First-principles data

At the r2SCAN+D3(BJ)-ATM level, a neutral vacant Te site (site 2 of 2) in a sheet of MoSeTe (36-atom cell) (remark: doubtful) shows an electron affinity (EA) of 5.01 eV.

According to HSE06@PBE, the (11-20) surface of TlBiSeTe (space group R3m) (8.7 Å film) has an electron affinity (EA) of 3.53 eV.

At the r2SCAN meta-GGA level, a (001) slab of ordered Zr0.5Ti0.5O2 (space group P2_1) (15.4 Å film) shows an electron affinity (EA) of 1.37 eV.

According to HSE06@PBE, a (001) slab of orthorhombic sodium fluoborate (10.4 Å film) has an electron affinity (EA) of 1.06 eV.